DFT results

N substituting for O, with H added, near the a-HfO2/a-In3GaZn2O8 interface (0.5 Å into the amorphous In3GaZn2O8 from interface 1) was studied in TASK (remark: one site in one model; a metastable level in HSE06; the glass itself may hold the carrier; the passivant doesn't stay bonded at the defect; a nearby site is lower; a lower state of another sort isn't counted; includes a wider rearrangement of the stack; the same calculation in HSE06 missed its lab check), where its thermodynamic transition level ε(+5/+4) relative to the valence band maximum of amorphous In3GaZn2O8 equals 0.06 eV and its thermodynamic transition level ε(+4/+3) relative to the valence band maximum of amorphous In3GaZn2O8 equals 1.53 eV.

N substituting for O, with H added, near the a-Al2O3/a-In3GaZn2O8 interface (0.1 Å into the amorphous In3GaZn2O8 from interface 1) was studied in TASK (remark: one site in one model; the glass itself may hold the carrier; the passivant doesn't stay bonded at the defect; includes a wider rearrangement of the stack; its depth differs with its charge; the same calculation in HSE06 missed its lab check), where its thermodynamic transition level ε(+5/0) relative to the valence band maximum of amorphous In3GaZn2O8 equals 0.86 eV.